Simulation summary

## Sc3Si5 (P31m), neutral H interstitial (H(i)), 24-atom cell, Sc-rich
MACE-MPA-0 (machine-learned potential) results
formation energy: 0.24 eV

## Hf3Sr2BaO9 (P4/mmm), neutral Sr self-interstitial (Sr(i)), 30-atom cell, from the pure elements
OFR2 results
remark: doubtful: it includes the strain energy of another functional's geometry
formation energy: 6.92 eV

## Fr3LuF6 (I4/m), neutral Fr vacancy (8-fold site), 30-atom cell, from the pure elements
HSE06 hybrid DFT results
remark: doubtful: it includes the strain energy of another functional's geometry
formation energy: 7.06 eV

## Sn2Ti2ZrS10 (P3m1), neutral O interstitial (O(i)), 45-atom cell, from the pure elements
r2SCAN+D3(BJ) results
formation energy: -0.95 eV

## AlPt4Sr2Ge3 (P-4m2), neutral Ge monovacancy (VGe) (5-fold site), 30-atom cell, from the pure elements
DFT (PBEsol) results
formation energy: 2.10 eV

## Sn2Au9Ba3 (C2/m), neutral Ba monovacancy (VBa) (18-fold site), 28-atom cell, from the pure elements
DFT (PBEsol) results
formation energy: 3.79 eV

## In3PtTi12 (P4/mmm), neutral Ti monovacancy (VTi) (site 1 of 5), 32-atom cell, from the pure elements
r2SCAN meta-GGA results
formation energy: 1.08 eV

## ordered Ga0.25Al0.75P (Amm2), neutral P monovacancy (VP) (next to 4 Al), 32-atom cell, from the pure elements
DFT (PBEsol) results
formation energy: 4.05 eV

## In7P5Sb2 (P1), neutral P monovacancy (VP) (site 4 of 5), 28-atom cell, from the pure elements
r2SCAN meta-GGA results
formation energy: 2.67 eV

## Ga5IrSc3 (P31m), neutral Ga monovacancy (VGa) (12-fold site), 27-atom cell, from the pure elements
DFT (PBEsol) results
formation energy: 2.60 eV

## Al3BN2P2 (P3m1), neutral B-on-Al antisite (site 2 of 3), 32-atom cell, from the pure elements
HSE06 hybrid DFT results
remark: doubtful: it includes the strain energy of another functional's geometry
formation energy: 3.88 eV

## Hf3Zr3Ti2N8 (Cm), neutral N interstitial, 48-atom cell, from the pure elements
PET-OMAD-S (machine-learned potential) results
formation energy: 3.12 eV

## ZrAgScSe4 (Imma), neutral Sc monovacancy (VSc), 28-atom cell, from the pure elements
DFT (PBEsol) results
formation energy: 6.36 eV

## Ge10Si5C (P1), neutral Ge monovacancy (VGe) (site 10 of 10), 32-atom cell, from the pure elements
rev-vdW-DF2 results
remark: doubtful: it includes the strain energy of another functional's geometry
formation energy: 1.97 eV

## W2Ta2S7Te (P1), neutral W monovacancy (VW) (5-fold site), 24-atom cell, from the pure elements
PET-OMat-S (machine-learned potential) results
remark: doubtful: it includes the strain energy of another functional's geometry
formation energy: 4.07 eV

## Ti2Si3C5 (Imm2), neutral Si-on-Ti antisite, 50-atom cell, from the pure elements
r2SCAN meta-GGA results
formation energy: 0.21 eV

## Y5La3S8 (R-3m), neutral La monovacancy (VLa), 32-atom cell, from the pure elements
DFT-LDA results
remark: doubtful: it includes the strain energy of another functional's geometry
formation energy: 2.35 eV

## MoNa3O3F3 (R3), neutral F monovacancy (VF), 30-atom cell, from the pure elements
DFT-LDA results
remark: doubtful: it includes the strain energy of another functional's geometry
formation energy: 5.76 eV

## TiMg4SiO8 (C2/m), neutral O monovacancy (VO) (next to 3 Mg and 1 Ti), 28-atom cell, from the pure elements
DFT (PBEsol) results
formation energy: 6.26 eV

## Hf4GeC2S (P-6m2), neutral Hf monovacancy (VHf) (site 2 of 2), 32-atom cell, from the pure elements
PET-OMAD-S (machine-learned potential) results
formation energy: 4.79 eV

## HfBaAs2 (P63/mmc), neutral Hf monovacancy (VHf), 32-atom cell, from the pure elements
r2SCAN meta-GGA results
formation energy: 5.98 eV

## HfZrC2 (P-3m1), neutral Zr vacancy (site 1 of 2), 36-atom cell, from the pure elements
HSE06 hybrid DFT results
remark: doubtful: it includes the strain energy of another functional's geometry
formation energy: 10.88 eV

## ZrVO4 (P2/c), neutral Zr-on-V antisite, 24-atom cell, from the pure elements
HSE06 hybrid DFT results
remark: doubtful: it includes the strain energy of another functional's geometry
formation energy: -2.17 eV

## GaZn3Hf2 (Pmm2), neutral Zn monovacancy (VZn) (next to 1 Ga and 2 Zn), 36-atom cell, from the pure elements
PET-OMat-S (machine-learned potential) results
formation energy: 1.54 eV